Computed values

- tetragonal Sc5RhAg4 (P4/mmm, no. 123): vdW-DF3-opt1 (remark: doubtful) N(E) within ~0.2 eV of EF 0.842 states/eV per atom
- Ta2VO6 (P42/mnm), Mg substituting for Ta, 1 in 8: mTASK (remark: not the ground state) cell spin magnetic moment 9 μ_B, largest single-site spin moment (m_max) 2.339 μ_B
- WMoC2 (Imm2): r2SCAN+rVV10 computed band-gap energy 0.0 eV [expt.: WMoC2 (hexagonal, P-6m2): band gap = 0 eV (a metal, no gap)]
- tetragonal indium tantalate (I41md, no. 109): r2SCAN meta-GGA length of lattice vector a 6.793 angstrom, c 6.442 angstrom
- triclinic Ga2Al5SiP2Sb6 (P1, no. 1), distant dopant pair: HSE06 hybrid DFT (remark: doubtful: it includes the strain energy of another functional's geometry) pair interaction energy (negative = attractive) -0.189 eV
- trigonal Zr5Si3 (P-31m, no. 162), Al substituting for Si, 1 out of 18: r2SCAN+SOC N(E) within ~0.4 eV of EF 0.485 states/eV per atom
- orthorhombic TiNb2Mo3 (Cmm2, no. 35), (010) surface, 9.0 Å thick film: DFT (PBEsol) surface energy per unit area 2.6 J/m2
- LaCrS3 (Pnma): HSE06 hybrid DFT mean atomic volume 20 Å³ per atom
- cubic Hf3Si (Pm-3m, no. 221), (111) surface, 12.2 Å thick film: GAM (remark: doubtful: it includes the strain energy of another functional's geometry) surface energy per unit area 2.0 J/m2
- hexagonal MnFe2Ni (P-6m2, no. 187), neutral Fe antisite on the Ni site, 36-site supercell: r2SCAN+rVV10 N(E) within ~0.4 eV of EF 0.875 states/eV per atom, degree of spin polarisation around EF -61.05 %, cell spin magnetic moment 90.48 μ_B, largest single-site spin moment (m_max) 3.576 μ_B
- monoclinic HfZr6N7 (C2/m, no. 12): r2SCAN meta-GGA N(E) within ~0.4 eV of EF 0.307 states/eV per atom
- tetragonal Ta3Si2 (P4/mbm, no. 127), neutral vacant Ta site (6-fold site), 30-site supercell: DFT (PBEsol) N(E) within ~0.4 eV of EF 0.424 states/eV per atom
- orthorhombic Rb3TaSe2Po2 (Fmm2, no. 42), (110) surface, 8.5 Å thick film: DFT-LDA surface energy per unit area 0.2 J/m2
- triclinic In5SnSbAs2Te (P1, no. 1): r2SCAN meta-GGA mixing enthalpy with respect to P1 In5SnSb3Te and P1 In5SnAs3Te 3.284 meV/atom
- BeHg3Te4 (Amm2): PET-OMat-S (machine-learned potential) mean atomic volume 33 Å³ per atom
- monoclinic Ti2V3Si4 (P21/c, no. 14), (100) surface, 12.1 Å thick film: WC (remark: doubtful: it includes the strain energy of another functional's geometry) surface energy per unit area 2.4 J/m2